Computed values

1. Al2HfO5 [Cmcm]: r²SCAN mean atomic volume 11.0 Å3/atom
2. Ba4Ti2O7(O2) [P4/mmm]: r2SCAN+U+rVV10 mean atomic volume 15.0 Å3/atom
3. Zr3SeS4 [R-3m]: r²SCAN mean atomic volume 22.1 Å3/atom
4. KBaScWO6 [F-43m]: PBEsol mean atomic volume 13.1 Å3/atom
5. MgCd15Zn16Te31S [Cm]: HSEsol mean atomic volume 30.5 Å3/atom
6. BaPtAuSb2 [P21/m]: r2SCAN+rVV10 mean atomic volume 24.9 Å3/atom
7. RuSiAsP [Pnma]: PBEsol mean atomic volume 16.0 Å3/atom
8. Y9Mg17 [Cmmm]: r²SCAN mean atomic volume 25.7 Å3/atom
9. Mn3Co2As5 [P63/mmc]: r²SCAN mean atomic volume 15.9 Å3/atom
10. La2CoAlO6 [P21/c], no spin: r²SCAN mean atomic volume 10.9 Å3/atom
11. KLiSn2 [I41/acd]: LDA mean atomic volume 32.7 Å3/atom
12. LiZn2O2(OH) [Cmc21]: r2SCAN+D4 mean atomic volume 10.0 Å3/atom
13. Ag2AlBSe4 [I-4]: HSE06 mean atomic volume 21.9 Å3/atom
14. Na2Si2Se5 [Cmcm]: r2SCAN+rVV10 mean atomic volume 26.3 Å3/atom
15. La5AuTe4 [C2/m]: r2SCAN+rVV10 mean atomic volume 33.1 Å3/atom
16. BaBeGeO4 [Pna21]: r²SCAN mean atomic volume 13.6 Å3/atom